According to r2SCAN, an O atom (bonded to 3 In and 1 Zn; 3.36 Å from the defect) at an O vacancy (charge +2; the missing O was bonded to 1 In and 2 Ga; nearest metals In at 2.1 Å, Ga at 2.6 Å, Ga at 2.7 Å, Ga at 2.8 Å and Zn at 3.0 Å) in InGaZnO₄ in the amorphous state (remark: such values missed their lab check; a learned potential made the glass; includes a lasting rearrangement of the glass) has a NQCC C_Q for ¹⁷O of -2.74 MHz and a ηQ of 0.84.